DFT results

At the DFT (r2SCAN) level, Ti2ScN2 (space group R-3m) shows a bulk modulus B0 of 192 GPa.

At the r2SCAN+D4 level, Hf2SiAsTe2 (space group P-4m2) shows a bulk modulus B0 of 46 GPa.

At the DFT (r2SCAN) level, Rh2MnZr (space group P4/mmm) shows a bulk modulus B0 of 179 GPa.

According to r2SCAN+rVV10, cubic perovskite barium cerate has a bulk modulus B0 of 126 GPa.

At the DFT (r2SCAN) level, ordered Hf0.5Ti0.5N (space group C2/m) shows a bulk modulus B0 of 267 GPa.

According to DFT (r2SCAN), ZnMoTi2 (space group Fm-3m) has a bulk modulus B0 of 155 GPa.

At the DFT (r2SCAN) level, ZnNd2Si3 (space group Imm2) shows a bulk modulus B0 of 90 GPa.

At the DFT (r2SCAN) level, VIn3O7 (space group Cmcm) shows a bulk modulus B0 of 169 GPa.

According to DFT (r2SCAN), antiperovskite RhMn3N has a bulk modulus B0 of 158 GPa.

According to DFT (r2SCAN), pentanickel tetraphosphide (Ni5P4) (space group P63mc) has a bulk modulus B0 of 186 GPa.

According to DFT (r2SCAN), Pd8Ge (space group I4/mmm) has a bulk modulus B0 of 183 GPa.

According to DFT (r2SCAN), ordered Hf0.125Ti0.875V2O7 (space group R-3) has a bulk modulus B0 of 21 GPa.

According to DFT (r2SCAN), Tb2Co2Al (space group Immm) has a bulk modulus B0 of 83 GPa.

According to DFT (r2SCAN), Ta8Ti7ScC16 (space group P-1) has a bulk modulus B0 of 291 GPa.

At the DFT (r2SCAN) level, sodium zinc diphosphate (Na2ZnP2O7) (space group P21/c) shows a bulk modulus B0 of 34 GPa.

At the r2SCAN+rVV10 level, SnTl2Li2Te4 (space group Ibam) shows a bulk modulus B0 of 20 GPa.

According to DFT (r2SCAN), FeNi4S4 (space group I-42m) has a bulk modulus B0 of 95 GPa.

At the r2SCAN+rVV10 level, Mg2CdSe3 (space group C2/c) shows a bulk modulus B0 of 70 GPa.

According to r2SCAN+rVV10, Tb4Bi3Te (space group I4/mmm) has a bulk modulus B0 of 64 GPa.

At the DFT (r2SCAN) level, Sc4Te3 (space group Cmmm) shows a bulk modulus B0 of 58 GPa.

At the DFT (r2SCAN) level, La2Zn2O5 (space group Pnma) shows a bulk modulus B0 of 124 GPa.

At the DFT-PBEsol level, GaTi16Si31 (space group C2) shows a bulk modulus B0 of 152 GPa.

According to DFT-PBEsol, Ti8Si (space group C2/m) has a bulk modulus B0 of 127 GPa.

At the DFT (r2SCAN) level, In2Ba (space group Imma) shows a bulk modulus B0 of 35 GPa.

At the DFT (r2SCAN) level, GaCo5Mn4 (space group P4/mmm) shows a bulk modulus B0 of 191 GPa.

At the r2SCAN+rVV10 level, In8As7N (space group F-43m) shows a bulk modulus B0 of 64 GPa.

At the DFT (r2SCAN) level, In3ZnZr2 (space group I41md) shows a bulk modulus B0 of 96 GPa.

At the DFT (r2SCAN) level, MoLaO5 (space group P21/c) shows a bulk modulus B0 of 47 GPa.

According to DFT (r2SCAN), TcBi23Te24Se24 (space group Cm) has a bulk modulus B0 of 18 GPa.

At the DFT-PBEsol level, Y4Ge3 (space group I-43d) shows a bulk modulus B0 of 73 GPa.

At the DFT (r2SCAN) level, Cu3PtY4 (space group Pmm2) shows a bulk modulus B0 of 79 GPa.

According to DFT (r2SCAN), NbTiB4 (space group P6/mmm) has a bulk modulus B0 of 278 GPa.